Simulation summary

Crystal & Space group & Case & Theory & Remark & Result \\
\hline
initially unpassivated, dimerized germanium (100) in the buckled p(2×2) structure, after adsorbing 7.8 fluorine atoms per nm² & - & simulation cell with a 1.28 nm² cross-section parallel to the surface & HSE06//r2SCAN+rVV10 & a rebuilt layer, which a real surface needn't reach; r2SCAN+rVV10 missed its lab check on level shifts & slab VBM vs. vacuum -7.22 eV; conduction band minimum of the slab relative to vacuum -5.55 eV \\
amorphous mixed oxide of indium, gallium and zinc in the atomic proportions 1:2:1 & - & O atom (bonded to 2 Ga; to 3 Ga without the defect; 3.10 Å from the defect) at an O vacancy (charge +2; the missing O was bonded to 2 Ga and 1 Zn; nearest metals Zn at 2.1 Å, Ga at 2.7 Å, Ga at 2.9 Å, Ga at 3.3 Å and Ga at 3.3 Å) & r2SCAN & not checked against measurements; a learned potential made the glass; includes a lasting rearrangement of the glass; without the cell's charged background, about 0.2 eV higher per unit of positive charge; with the core hole its sign may differ & initial-state O 1s core-level binding energy shift relative to the O average in the defect-free film 0.14 eV; O 1s binding energy shift in the initial-state approximation, relative to the same atom without the defect 0.36 eV \\
electron-induced dipolar dissociation of gaseous CHF$_{3}$ into H⁻ and CF$_{3}$⁺ & - & - & r2SCAN-D4//ωB97X-D3(BJ) & not checked against measurements & thermodynamic threshold (T = 0 K) 12.70 eV \\
ZrO$_{2}$ (Pca2₁) doped with Ce at 6.25% of the cation sublattice & - & (001) thin film, -2% epitaxial strain, one Zr$_{30}$Ce$_{2}$O$_{64}$ SQS supercell, lowest unconstrained path found for ferroelectric switching of 32 f.u. & PBEsol & not checked against measurements & energy barrier to polarisation reversal, ΔE$_{b}$ 27.3 meV per formula unit \\
O at an interstitial site in amorphous In-Ga oxide (In:Ga = 2:1 at. ratio) & - & peroxide site, bond lengths at q = 0: O(1)–Ga 1.90 Å, O(1)–In 2.28 Å, O(2)–Ga 1.89 Å, O(2)–In 2.48 Å & DD-PBE0 & a learned potential made the glass; not checked against measurements, and a related check on crystals missed; one site in one model & (0/2-) defect level below the bottom of the conduction band 1.00 eV; (0/2-) defect level above the top of the valence band 2.17 eV \\
Be-doped rock-salt MgO (2 Be replacing Mg in 16 formula units) & - & +1% biaxially strained (001) film modeled by one SQS, P1 space group, pseudocubic axes chosen so that a ≤ b & PBEsol & the same calculation in PBEsol on the r2SCAN+rVV10 structure missed its lab check & ε$_{∞}$,aa 3.21; high-frequency dielectric constant along b 3.23; clamped-ion dielectric constant in the c direction 3.19 \\
HF/In$_{2}$O$_{3}$(111) (bixbyite phase, coverage 0.6 nm⁻², clean starting surface) & - & simulation cell with a 1.78 nm² cross-section parallel to the surface & rev-vdW-DF2//r2SCAN+rVV10 & - & ΔE$_{vac}$ vs. the unmodified surface (referenced to the potential deep in the slab) -0.12 eV \\
CH$_{2}$CHCH$_{2}$O(ads) → CH$_{2}$CHCHO(ads) + H(ads) on the Ru(0001) surface & - & - & harmonic transition-state theory on RPBE//rev-vdW-DF2 & - & log10 of the forward rate constant in s⁻¹ at 200 °C 9.4; log10 of the forward rate constant in s⁻¹ at 300 °C 10.1; log10 of the forward rate constant in s⁻¹ at 400 °C 10.6; log10 of the reverse rate coefficient in s⁻¹ per surface site at 300 °C, for unit coverages of the reacting species 5.0 \\
rhodium & Fm$\bar{3}$m, No. 225 & single Rh self-diffusion hop by the vacancy mechanism, hop length 2.69 Å, hop vector (0, 0.5, 0.5) in units of the lattice vectors a, b, c & r2SCAN + a wind-force scattering model & this method missed its lab check; the calculated sign isn't robust; its sign is often wrong in transition metals & electron-wind parameter K = ρZ_wind for I ∥ jump vector, counted negative when the wind drives the atom along the electron flow -16 μΩ-cm \\
[VO(C$_{3}$H$_{2}$O$_{4}$)(OH)(H$_{2}$O)$_{2}$] in aqueous solution & - & octahedral, singlet, ligand bound by 2 carboxyl O; ligand, in any protonation state: malonate & ωB97M-V/SMD//B3LYP-D4 with 12 explicit outer waters & - & combined IAO charge of all outer-sphere H2O molecules 0.14 e \\
c-boron phosphide & - & N-for-P substitution, charge state q = 0 & r2SCAN & - & N-B bond length (4 nearest B atoms) 1.71 Å; N–B bond-stretching force constant (4 nearest B neighbours) 2.7 eV/Å² \\
Sb in place of one N atom in the top plane of the TiN(100) surface & - & Sb relaxes off the site & rev-vdW-DF2 & - & Sb height above the topmost atoms of the clean surface 1.66 Å; shift of Sb from its lattice site 1.66 Å; closest antimony–titanium contact distance 2.84 Å; closest antimony–nitrogen contact distance 3.46 Å; net Bader charge of Sb -0.99 e; maximum host-atom displacement 0.15 Å \\